Task: estimate the LDA result for Pb2AsI in R-3m (remark: doubtful: it includes the strain energy of another functional's geometry).
Answer: formation energy from the elements -0.37 eV atom⁻¹

Q: What does HSE06 give for TiPdZn2 in Pmmn (remark: doubtful: it includes the strain energy of another functional's geometry)?
A: The formation energy from the elements is -0.42 eV atom⁻¹.

Q: What does PET-OMat-S (machine-learned potential) give for TlNaK₂I₄ in P2/m?
A: The formation energy from the elements is -1.33 eV atom⁻¹.

Task: estimate the HSE06 result for NiCuSn4 in P4/mmm.
Answer: formation energy from the elements -0.05 eV atom⁻¹

Q: What does SCAN give for CuHfSn in P63mc (remark: doubtful: it includes the strain energy of another functional's geometry)?
A: The formation energy from the elements is -0.34 eV atom⁻¹.

Task: estimate the PET-OMat-S (machine-learned potential) result for LaScSi₂ in Amm2.
Answer: formation energy from the elements -0.68 eV atom⁻¹

Q: What does LAK give for Lu₂Ge₂O₇ in C2/m (remark: doubtful: it includes the strain energy of another functional's geometry)?
A: The formation energy from the elements is -2.86 eV atom⁻¹.

Q: What does r²SCAN give for GaCaSr₂N₃ in P4/mmm?
A: The formation energy from the elements is -0.73 eV atom⁻¹.

Task: estimate the HSE06 result for InAg₂ in Fd-3m.
Answer: formation energy from the elements 0.02 eV atom⁻¹

Q: What does r²SCAN give for BiY₂O₂ in I4/mmm?
A: The formation energy from the elements is -2.96 eV atom⁻¹.

Task: estimate the r2SCAN+D3(BJ) result for SnCl₃ in R-3.
Answer: formation energy from the elements -1.09 eV atom⁻¹

Task: estimate the BEEF-vdW result for CdPb₄Te₅ in I4/m.
Answer: formation energy from the elements -0.39 eV atom⁻¹

Q: What does BEEF-vdW give for Fe₂LaCaC₂ in Imma?
A: The formation energy from the elements is -0.11 eV atom⁻¹.

Task: estimate the LDA result for SnZnAg₂S₂Te₂ in Fmm2.
Answer: formation energy from the elements -0.26 eV atom⁻¹

Task: estimate the r²SCAN result for WMn2Ga in Fm-3m.
Answer: formation energy from the elements -0.01 eV atom⁻¹

Task: estimate the HSE06 result for VTi₃Ta₂C₃ in P3m1.
Answer: formation energy from the elements -0.71 eV atom⁻¹

Task: estimate the PBEsol result for TaRbSI₃Cl in P1.
Answer: formation energy from the elements -1.12 eV atom⁻¹

Task: estimate the HSE06 result for Ni₂CoPt₆Mg₃ in C2/m.
Answer: formation energy from the elements -0.69 eV atom⁻¹

Task: estimate the r2SCAN+rVV10 result for NiIrWMo in Fmmm.
Answer: formation energy from the elements -0.11 eV atom⁻¹

Q: What does PBEsol give for zinc blende AlP in F-43m?
A: The formation energy from the elements is -0.57 eV atom⁻¹.
In experiments on it, the formation enthalpy is -164.4 kJ/mol (cubic, 298 K).

Q: What does r2SCAN+rVV10 give for PbSn₂Si in R3m?
A: The formation energy from the elements is 0.22 eV atom⁻¹.

Q: What does LDA give for Lu2Mn3NiGa4 in C222 (remark: not the ground state; doubtful: it includes the strain energy of another functional's geometry)?
A: The formation energy from the elements is -0.25 eV atom⁻¹.

Task: estimate the vdW-DF2 result for Rb2YScSe4 in P2/m.
Answer: formation energy from the elements -1.77 eV atom⁻¹

Task: estimate the MACE-MPA-0 (machine-learned potential) result for Zr2As2O in C2/m.
Answer: formation energy from the elements -1.56 eV atom⁻¹

Task: estimate the MS-B86bl result for NiIrLa in Imma (remark: doubtful: it includes the strain energy of another functional's geometry).
Answer: formation energy from the elements -0.52 eV atom⁻¹

Q: What does HSE06 give for Pb3MgPtTe5 in R3m?
A: The formation energy from the elements is -0.43 eV atom⁻¹.

Task: estimate the r²SCAN result for La₆Sb₂Bi₃As in C2.
Answer: formation energy from the elements -1.46 eV atom⁻¹

Task: estimate the WC result for BiAgSF₂ in Cmcm (remark: doubtful: it includes the strain energy of another functional's geometry).
Answer: formation energy from the elements -1.29 eV atom⁻¹

Q: What does r²SCAN give for AlB₄P₄Sb in I-4?
A: The formation energy from the elements is -0.25 eV atom⁻¹.

Q: What does r²SCAN give for GaSrB₂S₃O₃ in P1?
A: The formation energy from the elements is -1.65 eV atom⁻¹.

Task: estimate the r²SCAN result for Hg₅Mg₂S₇ in R3m.
Answer: formation energy from the elements -0.63 eV atom⁻¹

Task: estimate the PET-MAD-S 1.6 (machine-learned potential) result for Zn₄MgSe₃Te₂ in R3m.
Answer: formation energy from the elements -0.85 eV atom⁻¹